CaZn2O3 (space group P3m1) was studied in r²SCAN, where its me* equals 0.26 m_e. Within AM05+U, LiCdBN₂ (space group I-4m2, No. 119) (on the lattice of LiMgBN2) is found to have a me* of 0.49 m_e. Within GGA-PBEsol, Ba₂In₂O₅ (barium indate) (space group Ima2, No. 46) (+1% biaxial strain in the (001) plane) is found to have a me* of 0.24 m_e. Within GGA-PBEsol, KNbO3 (space group P4mm) (-1% biaxial strain in the (110) plane) is found to have a me* of 0.39 m_e. Within HSE06, Fr₃KBr₄ (space group Cmmm, No. 65) (+3% uniaxial strain along [010], other dimensions held) is found to have a me* of 0.36 m_e. C₆Cl₂N₄S₂ (space group P2₁/c, No. 14) was studied in HSE06+D3 (remark: doubtful), where its me* equals 3.98 m_e. CTe₂ (carbon ditelluride) (space group P4₂/mnm, No. 136) (at 1.5 GPa) was studied in TASK, where its me* equals 0.56 m_e. C₂H₉N₄O₄Sb (space group Cc, No. 9) was studied in r2SCAN+D3(BJ), where its me* equals 1.91 m_e. Li2MgCdN2 (space group R3m) (on the lattice of Li2MgZnN2) was studied in HSE06, where its me* equals 0.25 m_e. Within GGA-PBEsol, CsKPb₂As₂ (space group P3m1, No. 156) is found to have a me* of 0.78 m_e. Pb₄CdS₅ (space group I4, No. 79) was studied in LAK, where its me* equals 0.29 m_e. Within HSE06, NaHgSe (space group C2/m, No. 12) (+2% uniaxial strain along [001], other dimensions held) (remark: doubtful) is found to have a me* of 0.23 m_e. IrTeBr (space group C2/m) was studied in TPSS, where its me* equals 0.43 m_e. Within AM05, SiSn (space group I-4) is found to have a me* of 0.13 m_e. PbCu₃InS₄ (space group Ama2, No. 40) was studied in r²SCAN, where its me* equals 0.46 m_e. Within LDA, ordered Mg₀.₅Zn₀.₅O (space group I-42d, No. 122) (+0.75% biaxial strain in the (001) plane) is found to have a me* of 0.27 m_e. Within optB86b-vdW, CsHgCoH₆ (space group P312, No. 149) (at 3 GPa) is found to have a me* of 1.04 m_e. Within r2SCAN+D3(BJ), WSe₂ (tungsten diselenide) (space group P-6m2, No. 187) is found to have a me* of 0.52 m_e. SnSi₅C₆ (space group P-4m2, No. 115) was studied in GFN1-xTB (tight binding), where its me* equals 0.44 m_e. Within r²SCAN, NaAg2InCl6 (space group R3) is found to have a me* of 0.42 m_e. C₁₈H₁₀Cl₂O₂Se₂ (space group P-1, No. 2) (at 1 GPa) was studied in r2SCAN+D3(BJ) (remark: doubtful), where its me* equals 5.50 m_e. Within LDA, Ga₅Al₃TeSe₇ (space group P3m1, No. 156) (-1.5% biaxial strain in the (0001) plane) is found to have a me* of 0.53 m_e. Within MS0, C12H8N2O4 (space group P-1) (at 2 GPa) is found to have a me* of 0.92 m_e. C₇H₆N₄Te (space group P-1, No. 2) was studied in rVV10 (remark: doubtful: the cell isn't fully relaxed), where its me* equals 3.17 m_e.